At the r2SCAN level, Al₀.₇₅Sc₀.₂₅N (wurtzite), La content 16.7% of cation sites (biaxially strained (-1%) (0001) film, single Al₂₈Sc₁₂La₈N₄₈ SQS, coherent polarization reversal through the layered hexagonal phase) (remark: not checked against measurements) shows a polarization switching barrier of 345.4 meV per formula unit, a total energy change on polarization reversal with the dopant configuration frozen of -8.2 meV per formula unit and a Ps = ΔP/2 along the c axis of 109.2 μC cm⁻².